| crystal | symmetry | functional | result |
|---|---|---|---|
| Mg3CdTe4 | P-4m2 | r2SCAN+rVV10, at 300 K with vibrations | phonon-corrected volume V at room temperature from the r2SCAN meta-GGA 33.87 A^3/atom |
| ZnH₂Se₂O₈ | P2₁/c | r2SCAN+rVV10 | bulk modulus 41 GPa |